Calculated properties

| crystal | space group | system | theory | result |
|---|---|---|---|---|
| VTc2Sb | Fm-3m | (100) surface | r2SCAN+rVV10 | workfunction 4.58 eV |
| Sc3SiB6 | Pmma | - | DFT (r2SCAN) | net magnetization 0.00 μ_B/atom |